{"formula": "free-standing ZrO₂ slab (parent phase: monoclinic P21/c, orientation: (011), cation layers: 8)", "case": "bare", "xc": "one-shot HSE06 on r2SCAN+rVV10 orbitals and geometries", "remark": "not checked against measurements; the k-mesh can miss a band edge", "ionisation energy (mean of both faces) [eV]": 7.06, "χ (mean of both faces) [eV]": 1.68, "calculated band gap (counting any surface states) [eV]": 5.38}
{"formula": "unsupported (112) nanosheet comprising 8 cationic layers of t-HfO₂ (P42/nmc)", "case": "indexed on a 3.6 × 3.6 × 5.2 Å cell, with 1 × (O replaced by 2 F) on each face per 36 Å² cell", "xc": "one-shot HSE06 on r2SCAN+rVV10 orbitals and geometries", "remark": "this method missed its lab check; it may have no barrier to the lower form; only metastable; the k-mesh can miss a band edge", "IP (bulk VBM, average of both sides) [eV]": 9.83}
{"formula": "free-standing (100) slab of polar orthorhombic (Pca21) Hf₀.₅Zr₀.₅O₂ with 2 cation layers", "case": "polar axis c, Hf and Zr in alternate planes, with 2 × (O replaced by 2 F) on each face per 26 Å² cell", "xc": "HSE06 on r2SCAN+rVV10 geometries", "remark": "this method missed its lab check; the k-mesh can miss a band edge", "bulk-based ionization potential (IP) of the positive polar face [eV]": 10.55, "ionization energy from the bulk VBM at the negative polar surface [eV]": 10.49}